Simulation summary

Li3BiS3 in R3c | PBEsol | theoretical direct gap Eg,dir: 2.687 eV
trigonal Al4 S1 Se1 Te2 in P3m1 | GW (G0W0 from PBE) | theoretical direct gap Eg,dir: 2.074 eV